DFT results

Compound, Case, Method, Remark, Result
a-InZnO (In:Zn = 1:3), "O atom (bonded to 4 Zn; 3.30 Å from the defect) at an O vacancy (charge +2; the missing O was bonded to 2 In and 2 Zn; nearest metals Zn at 2.3 Å, Zn at 2.4 Å, In at 2.5 Å, In at 2.6 Å and Zn at 2.9 Å)", HSE06 on r²SCAN geometries, such values missed their lab check; a learned potential made the glass, ¹⁷O C_Q 2.49 MHz
a-GaZnO (Ga:Zn = 1:1), "O atom (bonded to 1 Ga and 3 Zn; 2.61 Å from the defect) at an O vacancy with one H 2.5 Å away (charge -1; as H on metal; the missing O was bonded to 1 Ga and 2 Zn; the metals nearest to the vacant site are Ga at 1.6 Å, Zn at 1.7 Å, Zn at 2.2 Å, Ga at 2.9 Å and Ga at 3.3 Å)", LAK on r²SCAN geometries, such values missed their lab check; a learned potential made the glass; metals trap two of the electrons, ¹⁷O C_Q 3.21 MHz
"amorphous mixed oxide of indium, gallium and zinc in the atomic proportions 1:4:1", "O atom (bonded to 1 In and 2 Ga; 3.85 Å from the defect) at an O vacancy (charge +2; the missing O was bonded to 2 Ga and 1 Zn; nearest metals Ga at 2.3 Å, Zn at 2.4 Å, Ga at 2.6 Å, Ga at 3.5 Å and Ga at 3.6 Å)", DFT-r2SCAN, such values missed their lab check; a learned potential made the glass, ¹⁷O C_Q 6.08 MHz; asymmetry ηQ of the quadrupole coupling tensor 0.06
"amorphous mixed oxide of indium, gallium and zinc in the atomic proportions 2:1:2", "O atom (neighbours Zn at 1.88 Å (which has 3 O), In at 2.01 Å (4 O), In at 2.08 Å (6 O); 2.96 Å from the defect) at an O vacancy holding one H (charge +1; as H on metal; the missing O was bonded to 1 In, 1 Ga and 1 Zn; nearest metals Ga at 1.9 Å, Zn at 2.2 Å, Zn at 2.7 Å, In at 3.0 Å and Ga at 3.7 Å)", DFT-r2SCAN, such values missed their lab check; a learned potential made the glass, ¹⁷O C_Q 5.16 MHz; asymmetry ηQ of the quadrupole coupling tensor 0.14